First-principles data

Crystal; Space group; System; Theory; Theoretical direct band gap [eV]
C5H4N2O3Se2; P-1; at 2 GPa; DD-RSH-CAM; 4.256